{"formula": "KO3Br", "sg": "R3m, rhombohedral", "case": "neutral point defect V_{K}, 45-atom supercell, referenced to the pure elements", "xc": "vdW-DF-cx", "remark": "doubtful: it includes the strain energy of another functional's geometry", "defect formation enthalpy ΔHf [eV]": 6.17}
{"formula": "ordered CdS0.5Se0.5", "sg": "P3m1, trigonal", "case": "neutral point defect V_{Cd} (next to 3 S and 1 Se), 36-atom supercell, referenced to the pure elements", "xc": "GGA-PBE", "remark": "doubtful: it includes the strain energy of another functional's geometry", "defect formation enthalpy ΔHf [eV]": 3.35}
{"formula": "W2Mo2Te5SSe2", "sg": "Cm", "case": "neutral F interstitial, 24-atom cell, from the pure elements", "xc": "LDA", "remark": "doubtful: it includes the strain energy of another functional's geometry", "defect formation enthalpy ΔHf [eV]": -1.90}
{"formula": "aluminum nitride", "case": "neutral point defect V_{N} in a sheet, 32-atom simulation cell, N-rich chemical potentials", "xc": "r²SCAN", "remark": "doubtful: it includes the strain energy of another functional's geometry", "defect formation enthalpy ΔHf [eV]": 5.56}
{"formula": "zinc-blende indium(III) arsenide", "sg": "F-43m, cubic", "case": "neutral point defect V_{As}, 32-atom simulation cell, In-rich chemical potentials", "xc": "GGA-PBE", "defect formation enthalpy ΔHf [eV]": 2.05}
{"formula": "WNi", "sg": "P4/mmm, tetragonal", "case": "neutral point defect V_{Ni}, 32-atom simulation cell, W-rich chemical potentials", "xc": "GGA-PBEsol", "defect formation enthalpy ΔHf [eV]": 2.55}
{"formula": "MnP2GeSe6", "case": "neutral Se vacancy in a sheet, 30-atom cell, from the pure elements", "xc": "GGA-PBE", "remark": "doubtful: it includes the strain energy of another functional's geometry", "defect formation enthalpy ΔHf [eV]": 0.45}
{"formula": "BiSbSeTe2", "sg": "P-1, triclinic", "case": "neutral point defect Sb_{i}, 30-atom supercell, referenced to the pure elements", "xc": "LDA", "remark": "doubtful: it includes the strain energy of another functional's geometry", "defect formation enthalpy ΔHf [eV]": 1.35}
{"formula": "nickel monosilicide", "sg": "Pmmn, orthorhombic", "case": "neutral point defect V_{Si}, 32-atom simulation cell, Ni-rich chemical potentials", "xc": "r2SCAN+rVV10", "remark": "doubtful: it includes the strain energy of another functional's geometry", "defect formation enthalpy ΔHf [eV]": 0.37}
{"formula": "Ti4Al2CN", "sg": "P-3m1, trigonal", "case": "neutral point defect V_{N}, 32-atom supercell, referenced to the pure elements", "xc": "PET-OMAD-S (machine-learned potential)", "defect formation enthalpy ΔHf [eV]": 5.01}
{"formula": "Li3Pb", "sg": "Fm-3m, cubic", "case": "neutral point defect V_{Li} (next to 8 Li), 32-atom simulation cell, Pb-rich chemical potentials", "xc": "MACE-MPA-0 (machine-learned potential)", "defect formation enthalpy ΔHf [eV]": 0.54}
{"formula": "Si3GeSn2", "sg": "P3m1", "case": "neutral Si interstitial, 24-atom cell, from the pure elements", "xc": "LDA", "remark": "doubtful: it includes the strain energy of another functional's geometry", "defect formation enthalpy ΔHf [eV]": 2.11}
{"formula": "GeSi2N4", "sg": "P2_1/m, monoclinic", "case": "neutral point defect V_{N} (site 1 of 4), 28-atom supercell, referenced to the pure elements", "xc": "MACE-MPA-0 (machine-learned potential)", "defect formation enthalpy ΔHf [eV]": 3.65}
{"formula": "GeBiSbSe4", "sg": "R3m, rhombohedral", "case": "neutral point defect V_{Bi}, 28-atom supercell, referenced to the pure elements", "xc": "LDA", "defect formation enthalpy ΔHf [eV]": 1.81}
{"formula": "ordered Si0.5Ge0.5", "sg": "P3m1, trigonal", "case": "neutral point defect Ge_{i}, 32-atom simulation cell, Ge-rich chemical potentials", "xc": "GGA-PBEsol", "defect formation enthalpy ΔHf [eV]": 3.07}
{"formula": "niobium metal", "sg": "I4/mmm, tetragonal", "case": "neutral point defect V_{Nb}, +1.5% biaxial (001) strain, 32-atom supercell, elemental reference states", "xc": "PET-OMat-S (machine-learned potential)", "defect formation enthalpy ΔHf [eV]": 2.64, "expt.": "Nb (bcc, Im-3m): vacancy formation energy 2.7 eV"}
{"formula": "TlAlSSe", "sg": "R3m, rhombohedral", "case": "neutral point defect V_{S}, 28-atom supercell, referenced to the pure elements", "xc": "GGA-PBE", "remark": "doubtful: it includes the strain energy of another functional's geometry", "defect formation enthalpy ΔHf [eV]": 2.53}
{"formula": "tetragonal silicon disulfide", "case": "neutral point defect Si_{i}, 30-atom simulation cell, Si-rich chemical potentials", "xc": "PET-OMAD-S (machine-learned potential)", "defect formation enthalpy ΔHf [eV]": 2.94}
{"formula": "MoB4", "sg": "Immm", "case": "neutral H interstitial, 40-atom cell, B-rich", "xc": "GGA-PBE", "remark": "doubtful: it includes the strain energy of another functional's geometry", "defect formation enthalpy ΔHf [eV]": 1.44}
{"formula": "β-BaZn2As2", "case": "neutral point defect As_{Zn}, 25-atom supercell, referenced to the pure elements", "xc": "PET-OMat-S (machine-learned potential)", "defect formation enthalpy ΔHf [eV]": 1.88}
{"formula": "KLi4NbO5", "sg": "P-1", "case": "neutral Li-on-Nb antisite, 44-atom cell, from the pure elements", "xc": "r2SCAN+D3(BJ)-ATM", "remark": "doubtful: it includes the strain energy of another functional's geometry", "defect formation enthalpy ΔHf [eV]": 12.64}
{"formula": "Sc3Al2GaN6", "sg": "R3, rhombohedral", "case": "neutral point defect V_{N} (site 2 of 4), 24-atom supercell, referenced to the pure elements", "xc": "SevenNet-l3i5+D3(BJ) (machine-learned potential)", "defect formation enthalpy ΔHf [eV]": 4.36}
{"formula": "4H-SiC", "sg": "P63mc", "case": "neutral C vacancy (site 1 of 2), 32-atom cell, C-rich", "xc": "PET-OMat-S (machine-learned potential)", "defect formation enthalpy ΔHf [eV]": 3.69}
{"formula": "magnesium metal", "sg": "Fm-3m, cubic", "case": "neutral point defect H_{i}, 36-atom supercell, referenced to the pure elements", "xc": "LAK", "remark": "doubtful: it includes the strain energy of another functional's geometry", "defect formation enthalpy ΔHf [eV]": 0.14}
{"formula": "Bi3SbS6", "case": "neutral point defect V_{S} (site 3 of 6) in a sheet, 30-atom supercell, referenced to the pure elements", "xc": "r2SCAN+D4", "remark": "doubtful: it includes the strain energy of another functional's geometry", "defect formation enthalpy ΔHf [eV]": 1.45}
{"formula": "CuPt-type In0.5Al0.5P", "case": "neutral point defect V_{P} (next to 3 Al and 1 In), 28-atom supercell, referenced to the pure elements", "xc": "SevenNet-0 (machine-learned potential)", "defect formation enthalpy ΔHf [eV]": 2.91}
{"formula": "YSi2TaO8", "sg": "I-4m2, tetragonal", "case": "neutral point defect V_{Si} (site 2 of 2), 36-atom supercell, referenced to the pure elements", "xc": "GGA-PBE", "defect formation enthalpy ΔHf [eV]": 13.51}
{"formula": "InAl3N3As", "sg": "P3m1", "case": "neutral As-on-N antisite (next to 1 Al), under +3% of biaxial strain in the (0001) plane (on the ordered crystal's own axes), 32-atom cell, from the pure elements", "xc": "GGA-PBEsol", "defect formation enthalpy ΔHf [eV]": 2.40}
{"formula": "In2SeS", "sg": "R3m", "case": "neutral Se-on-S antisite, 28-atom cell, from the pure elements", "xc": "PET-MAD-S 1.6+D3(BJ) (machine-learned potential)", "defect formation enthalpy ΔHf [eV]": 0.16}
{"formula": "β-digallium triselenide", "case": "neutral point defect V_{Ga} (site 2 of 2), 30-atom simulation cell, Se-rich chemical potentials", "xc": "LDA", "remark": "doubtful: it includes the strain energy of another functional's geometry", "defect formation enthalpy ΔHf [eV]": 1.68}
{"formula": "TiSi3O8", "sg": "Cmmm, orthorhombic", "case": "neutral point defect V_{O} (site 2 of 3), 24-atom supercell, referenced to the pure elements", "xc": "r2SCAN+rVV10", "remark": "doubtful: it includes the strain energy of another functional's geometry", "defect formation enthalpy ΔHf [eV]": 6.37}
{"formula": "ordered InAs0.8Sb0.2", "sg": "Cm, monoclinic", "case": "neutral point defect In_{As} (site 1 of 4), 30-atom supercell, referenced to the pure elements", "xc": "WC", "remark": "doubtful: it includes the strain energy of another functional's geometry", "defect formation enthalpy ΔHf [eV]": 1.97}